DFT results

rev-vdW-DF2 predicts that CH₃CNHCH₂* on Ru(0001) has a q_Bader(ads) of -0.39 e, a ΔΦ upon adsorption (1 adsorbate per 1.02 nm²) of -1.08 eV and a highest unscaled harmonic adsorbate frequency ω_max of 3295 cm⁻¹.